Computed values

compound & system & theory & remark & result \\
\hline
amorphous SiO2 with 4.1×10¹⁴ OH/cm² & reaction O-H* + HfCp(NMe2)3 → O-Hf(C5H5)(NMe2)2* + HNMe2 (HfCp(NMe2)3 = (cyclopentadienyl)tris(dimethylamido)hafnium) at a full inhibitor layer of benzotriazole (bound by benzotriazole + OH* → C6H4N3* + H2O; 2.1 per nm²), less one molecule per cell,, supercell area of 1.45 nm² & r2SCAN+rVV10 & not checked against measurements; one patch of a glass that a learned potential made; the reference layer relaxed to a lower form; the slab has a lower form & reaction energy with the products still adsorbed, referenced to the separated reactants -1.65 eV; energy of the separated products relative to the separated reactants -1.38 eV \\
*SiH4 → *SiH3 + *H over Mo(111) & - & rev-vdW-DF2 & not checked against measurements & ΔEr (each adsorbed species calculated separately) -1.81 eV \\
splitting of chemisorbed AlH(CH3)F into adsorbed AlH(CH3) and a fluorine adatom on Al-terminated RuAl(100) & - & optB88-vdW//rev-vdW-DF2 & this method puts whole depositions too far uphill & ΔEr (each adsorbed species calculated separately) 0.77 eV \\
the reaction N2H4* + O* → NH2NH* + OH* on Ru(10-11) & - & optB88-vdW//rev-vdW-DF2 & not checked against measurements & ΔEr (each adsorbed species calculated separately) -0.26 eV \\